DFT results

Within r²SCAN+rVV10 with dielectric-dependent hybrid r²SCAN band edges, MgSiAs$_{2}$(001) [I$\bar{4}$2d]/AlInP$_{2}$(001) [P$\bar{4}$m2] [zincblende (100)], lattice match 3 (remark: not checked against measurements) is found to have a conduction-band edge of MgSiAs$_{2}$ above that of AlInP$_{2}$ of -0.07 eV.
Within r²SCAN+rVV10 with HSE06 band edges, I23 Bi12SiO20(100) on F-43m GaN(100) is found to have a conduction-band edge of Bi$_{12}$SiO$_{20}$ above that of GaN of 0.02 eV.
Fm-3m PbSe(100) on P63/mmc GaS(0001) was studied in r²SCAN+rVV10 with HSE06 band edges (remark: this method missed its lab check), where its conduction-band edge of PbSe above that of GaS equals -0.47 eV.
Bi$_{2}$O$_{2}$Se(103) [I4/mmm]/AgLaOS(001) [P4/nmm] was studied in r²SCAN+rVV10 with HSE06 band edges (remark: this method missed its lab check), where its conduction-band edge of Bi$_{2}$O$_{2}$Se above that of AgLaOS equals -2.36 eV.
BiOI(001) [P4/nmm]/SiGe(110) [F$\bar{4}$3m] was studied in r²SCAN+rVV10 with HSE06 band edges (remark: this method missed its lab check), where its conduction-band edge of BiOI above that of SiGe equals -1.04 eV.
Within r²SCAN+rVV10 with HSE06 band edges, Fd-3m La2Hf2O7(110) on R3c BiAlO3(11-20) (remark: this method missed its lab check) is found to have a conduction-band edge of La$_{2}$Hf$_{2}$O$_{7}$ above that of BiAlO$_{3}$ of 2.35 eV.
HfSe$_{3}$(001) [P2$_{1}$/m]/PoO$_{2}$(110) [Fm$\bar{3}$m] was studied in r²SCAN+rVV10 with HSE06 band edges (remark: this method missed its lab check), where its conduction-band edge of HfSe$_{3}$ above that of PoO$_{2}$ equals -1.07 eV.
BiOF(001) [P4/nmm]/TmOI(001) [P4/nmm] was studied in r²SCAN+rVV10 with HSE06 band edges (remark: 4f levels left out; this method missed its lab check), where its conduction-band edge of BiOF above that of TmOI equals -0.68 eV.
SiGe(110) [F$\bar{4}$3m]/GaP(110) [F$\bar{4}$3m] was studied in r²SCAN+rVV10 with dielectric-dependent hybrid r²SCAN band edges (remark: not checked against measurements), where its conduction-band edge of SiGe above that of GaP equals -0.40 eV.
Within r²SCAN+rVV10 with HSE06 band edges, TiS$_{3}$(001) [P2$_{1}$/m]/Bi$_{4}$Ge$_{3}$O$_{12}$(100) [I$\bar{4}$3d] is found to have a conduction-band edge of TiS$_{3}$ above that of Bi$_{4}$Ge$_{3}$O$_{12}$ of -0.88 eV.
CsCl(100) [Pm$\bar{3}$m]/Pb$_{2}$ZrTiO$_{6}$(110) [I4mm] [perovskite (100)] was studied in r²SCAN+rVV10 with HSE06 band edges (remark: this method missed its lab check), where its conduction-band edge of CsCl above that of Pb$_{2}$ZrTiO$_{6}$ equals 0.90 eV.
Within r²SCAN+rVV10 with HSE06 band edges, Pb$_{2}$ZrTiO$_{6}$(110) [I4mm] [perovskite (100)]/Sr$_{3}$P$_{4}$(110) [Fdd2] is found to have a conduction-band edge of Pb$_{2}$ZrTiO$_{6}$ above that of Sr$_{3}$P$_{4}$ of -0.48 eV.
BeS(110) [F$\bar{4}$3m]/Bi$_{2}$O$_{2}$Se(103) [I4/mmm] was studied in r²SCAN+rVV10 with HSE06 band edges, where its conduction-band edge of BeS above that of Bi$_{2}$O$_{2}$Se equals 2.81 eV.
PbS(111) [Fm$\bar{3}$m]/GaGeTe(0001) [R$\bar{3}$m] was studied in r²SCAN+rVV10 with HSE06 band edges, where its conduction-band edge of PbS above that of GaGeTe equals 0.05 eV.
BiOCl(001) [P4/nmm]/WS$_{2}$(0001) [P6$_{3}$/mmc] was studied in r²SCAN+rVV10 with HSE06 band edges (remark: this method missed its lab check), where its conduction-band edge of BiOCl above that of WS$_{2}$ equals -1.06 eV.
InGaAs$_{2}$(112) [P$\bar{4}$m2] [zincblende (110)]/CsPbBr$_{3}$(110) [Pm$\bar{3}$m] was studied in r²SCAN+rVV10 with HSE06 band edges (remark: this method missed its lab check), where its conduction-band edge of InGaAs$_{2}$ above that of CsPbBr$_{3}$ equals 0.26 eV.